* protactinium oxytribromide [C2/m], Zr substitutional on Pa (ZrPa): the study of a defect (r2SCAN+rVV10, against HSE06's band edges, with one trapped carrier's self-interaction removed) E_form (mid-gap Fermi level, growth conditions favoring the defect) 1.17 eV
* GaAlO3 [Pna21], interstitial Ne: the study of a defect (r2SCAN, against HSE06's band edges) E_form (mid-gap Fermi level, growth conditions favoring the defect) 6.10 eV, interstitial formation energy at mid-gap (elemental reference) 6.10 eV
* ZnGeSe3 [P2221], As substitutional on Se (AsSe): the study of a defect (r2SCAN, against HSE06's band edges) E_form (mid-gap Fermi level, growth conditions favoring the defect) 0.95 eV
* Sn2Nb2O7 [C2/c], N substitutional on O (NO): the study of a defect (r2SCAN+rVV10, against HSE06's band edges, with one trapped carrier's self-interaction removed) E_form (mid-gap Fermi level, growth conditions favoring the defect) 1.90 eV
* N2O [Pnma], C on N's site: the study of a defect (r2SCAN+rVV10, against HSE06's band edges) E_form (mid-gap Fermi level, growth conditions favoring the defect) 4.13 eV
* In2AlAs3 [Cmc21], H at an interstitial site (H_{i}): the study of a defect (r2SCAN+rVV10, against HSE06's band edges) E_form (mid-gap Fermi level, growth conditions favoring the defect) 1.86 eV
* orthorhombic beryllium silicon nitride, B substitutional on Si (BSi): the study of a defect (r2SCAN, against HSE06's band edges) E_form (mid-gap Fermi level, growth conditions favoring the defect) 0.94 eV
* BaYAgTe3 [Cmcm], H at an interstitial site (H_{i}): the study of a defect (r2SCAN+rVV10, against HSE06's band edges) E_form (mid-gap Fermi level, growth conditions favoring the defect) 1.89 eV
* MgCdSiS4 [I-4], Li substitutional on Mg (LiMg): the study of a defect (r2SCAN+rVV10, against HSE06's band edges, with one trapped carrier's self-interaction removed) E_form (mid-gap Fermi level, growth conditions favoring the defect) -0.06 eV
* ZnInAl2AsSe4 [P1], N on Se's site: the study of a defect (r2SCAN+rVV10, against HSE06's band edges, with one trapped carrier's self-interaction removed) E_form (mid-gap Fermi level, growth conditions favoring the defect) 2.17 eV
* CaZnGeO4 [Pnma], Co substitutional on Ca (CoCa): the study of a defect (r2SCAN, against HSE06's band edges) E_form (mid-gap Fermi level, growth conditions favoring the defect) 0.78 eV
* MgIn4SnTe4I3Br [P3m1], interstitial H: the study of a defect (r2SCAN+rVV10, against HSE06's band edges) E_form (mid-gap Fermi level, growth conditions favoring the defect) 1.31 eV
* In4Sb2S9 [P-3c1], H at an interstitial site (H_{i}): the study of a defect (r2SCAN, against HSE06's band edges) E_form (mid-gap Fermi level, growth conditions favoring the defect) 1.00 eV
* Be13C5N2 [Pnma], H at an interstitial site (H_{i}): the study of a defect (r2SCAN, against HSE06's band edges) E_form (mid-gap Fermi level, growth conditions favoring the defect) 2.18 eV
* BeAl2O4 [Pnma], interstitial H: the study of a defect (r2SCAN, against HSE06's band edges) E_form (mid-gap Fermi level, growth conditions favoring the defect) 2.50 eV
* HfTe8Cl6 [P-1], S substitutional on Cl (SCl): the study of a defect (r2SCAN+rVV10, against HSE06's band edges, with one trapped carrier's self-interaction removed) E_form (mid-gap Fermi level, growth conditions favoring the defect) 0.67 eV
* Cu2BeGeS4 [I-42m], H at an interstitial site (H_{i}): the study of a defect (r2SCAN+rVV10, against HSE06's band edges) E_form (mid-gap Fermi level, growth conditions favoring the defect) 1.97 eV
* Tl4SeCl2 [I-42d], S substitutional on Cl (SCl): the study of a defect (r2SCAN+rVV10, against HSE06's band edges) E_form (mid-gap Fermi level, growth conditions favoring the defect) -0.27 eV
* Ga3AlN4 [Cmc21], C substitutional on N (CN): the study of a defect (r2SCAN+rVV10, against HSE06's band edges) E_form (mid-gap Fermi level, growth conditions favoring the defect) 1.92 eV
* Ca5Zn3Ge4O16 [P-1], Co substitutional on Ca (CoCa): the study of a defect (r2SCAN, against HSE06's band edges) E_form (mid-gap Fermi level, growth conditions favoring the defect) 0.11 eV
* CaMgAl2Te2S3 [P3m1], Be substitutional on Al (BeAl): the study of a defect (r2SCAN+rVV10, against HSE06's band edges, with one trapped carrier's self-interaction removed) E_form (mid-gap Fermi level, growth conditions favoring the defect) 0.49 eV
* diboron tetrafluoride [P21/c], H at an interstitial site (H_{i}): the study of a defect (r2SCAN+rVV10, against HSE06's band edges) E_form (mid-gap Fermi level, growth conditions favoring the defect) 1.94 eV
* Cu2InAlTe4 [I-42m], interstitial H: the study of a defect (r2SCAN, against HSE06's band edges) E_form (mid-gap Fermi level, growth conditions favoring the defect) 1.85 eV
* PtGe2Te2I2Br2 [P-3m1], Cu substitutional on Ge (CuGe): the study of a defect (r2SCAN+rVV10, against HSE06's band edges) E_form (mid-gap Fermi level, growth conditions favoring the defect) -0.79 eV
* ZnScGaO4 [P2/m], H at an interstitial site (H_{i}): the study of a defect (r2SCAN, against HSE06's band edges) E_form (mid-gap Fermi level, growth conditions favoring the defect) 0.69 eV
* Y3ScO6 [Ia-3], interstitial H: the study of a defect (r2SCAN, against HSE06's band edges) E_form (mid-gap Fermi level, growth conditions favoring the defect) 0.66 eV
* CaMg3Se4 [P-3m1], As substitutional on Se (AsSe): the study of a defect (r2SCAN, against HSE06's band edges) E_form (mid-gap Fermi level, growth conditions favoring the defect) 0.54 eV
* Sr3SbI3 [I4132], Te substitutional on I (TeI): the study of a defect (r2SCAN, against HSE06's band edges, with one trapped carrier's self-interaction removed) E_form (mid-gap Fermi level, growth conditions favoring the defect) 0.72 eV
* CdUO4 [P21/c], Na on Cd's site: the study of a defect (r2SCAN, against HSE06's band edges) E_form (mid-gap Fermi level, growth conditions favoring the defect) 0.63 eV
* Li2TaNbO4 [Pmma], Li vacancy (VLi): the study of a defect (r2SCAN+rVV10, against HSE06's band edges) E_form (mid-gap Fermi level, growth conditions favoring the defect) -0.35 eV
* CuHg2Be2GaTe6 [P21], H at an interstitial site (H_{i}): the study of a defect (r2SCAN+rVV10, against HSE06's band edges) E_form (mid-gap Fermi level, growth conditions favoring the defect) 1.43 eV
* CaLaHgAuO4 [P2/m], Na substitutional on Ca (NaCa): the study of a defect (r2SCAN, against HSE06's band edges, with one trapped carrier's self-interaction removed) E_form (mid-gap Fermi level, growth conditions favoring the defect) 0.28 eV